* tetragonal Ni6FeW in P4/mmm, P = 5 GPa: PET-OMat-S (machine-learned potential) volume 11.3 Å³ per atom
* CaTe2O5 in C2/c: r²SCAN electron effective mass 0.93 electron masses
* aluminium, sheared by +1.12% between the [001] and [110] axes: r²SCAN density of states within about 0.2 eV of the Fermi level 0.350 states/eV per atom, mean Fermi velocity 15.38 10⁵ m/s, energy relative to the unstrained cell 0.487 meV/atom, shear stress 0.603 GPa
* monoclinic TaCrMg2N4 in P2/m, under uniaxial strain of -1.5% in the [100] direction: r²SCAN volume 9.9 Å³ per atom
* cubic Cu6LuN8 in Fm-3m: SCAN (remark: doubtful: the run may have ended in a false, metastable or unconverged electronic or spin state) density of states within about 0.4 eV of the Fermi level 0.579 states/eV per atom, largest spin moment on one atom 0.000 μB
* tetragonal Sc2Rb2P2S in I4/mmm: r²SCAN density of states within about 0.2 eV of the Fermi level 0.275 states/eV per atom
* Sr3NiN3 in Cmcm: LDA (remark: doubtful: it includes the strain energy of another functional's geometry) formation energy -0.90 eV per atom
* tetragonal Ir3Ca2As4 in P4mm: PBEsol formation energy -0.60 eV per atom
* tetragonal ZnPt5 in P4/mmm: r²SCAN formation energy -0.21 eV per atom
* MgZrPd2 in P4/mmm: RPA@r2SCAN formation energy -0.67 eV per atom
* tetragonal WGeO4 in P4/mmm: WC calculated band gap 0.00 eV
* orthorhombic Li4Rb3KTe4 in Fmm2: PBEsol calculated band gap 2.32 eV
* Ti2WB2 in P4/mbm: vdW-DF2 density of states within about 0.2 eV of the Fermi level 0.485 states/eV per atom
* orthorhombic Ir2Nb3Hf3 in Pmm2: HSE06 volume 18.0 Å³ per atom
* monoclinic HfCu2Sr2Se5 in C2/m: r²SCAN calculated band gap 0.28 eV
* BaIn4O7 in Pmmn: mBJ (remark: doubtful) hole mass (harmonic mean over directions) 3.506 m_e